DFT results

When an O atom (bonded to 1 In, 1 Ga and 1 Zn; 3.16 Å from the defect) at an O vacancy holding one H (charge +1; as H on metal; the missing O was bonded to 1 In and 2 Ga; nearest metals In at 2.0 Å, Ga at 2.7 Å, Ga at 2.9 Å, Zn at 3.2 Å and Zn at 3.3 Å) in amorphous InGaZnO4 of low density (4.75 g/cm³) is calculated with r²SCAN (remark: such values missed their lab check; a learned potential made the glass; includes a lasting rearrangement of the glass), the ¹⁷O quadrupolar coupling constant C_Q is 4.52 MHz and the asymmetry parameter of the nuclear quadrupole interaction is 0.64.